Crystal & System & Theory & Remark & Piezoelectric modulus d33 [pm/V] & Piezoelectric modulus d31 [pm/V] & Piezoelectric modulus d15 [pm/V] & d33,f (clamped film, along c) [pm/V] \\
\hline
w-Al₀.₇₅Sc₀.₂₅N:(Zn,O) with Zn substituting 8.33% of cations and O substituting 8.33% of anions & 0 GPa, Al₃₂Sc₁₂Zn₄N₄₄O₄ quasirandom supercell, single configuration, one polar domain & r2SCAN+rVV10 & this method missed its lab check & 16.8 & -6.2 & -2.9 & 10.03 \\
wurtzite Al₀.₇₅Sc₀.₂₅N co-doped with Zn (8.33% of cation sites) and Si (8.33% of cation sites) & 0 GPa, Al₂₈Sc₁₂Si₄Zn₄N₄₈ quasirandom supercell, single configuration, one polar domain & DFT-LDA & the same calculation in r2SCAN+rVV10 missed its lab check & 16.9 & -6.4 & -3.4 & 9.83 \\